crystal & space group & case & theory & remark & surface energy [J m⁻²] \\
\hline
Zn$_5$SeTe$_4$ (1 0 0) surface & Imm2 & slab thickness = 4.2 Å & PBE+D3 & doubtful: it includes the strain energy of another functional's geometry & 0.45 \\
Mn2IrPt & C2/m & (001) surface, 4.3 Å film & PBEsol & not the ground state & 2.19 \\